DFT results

[PET-OMat-S (machine-learned potential)] tetragonal Bi2CSc4 (No. 139): volume = 22 Å³/atom
[MACE-MPA-0 (machine-learned potential)] Mg2NiCoSb2 (Ibam): shear modulus (Hill average) = 25.80 GPa, Young's modulus (Hill average) = 68.51 GPa, highest zone-centre vibration of the computed cell = 236.3 cm⁻¹, Poisson's ratio (Hill average) = 0.328, longitudinal speed of sound in a polycrystal = 4.064 km/s, transverse speed of sound in a polycrystal = 2.056 km/s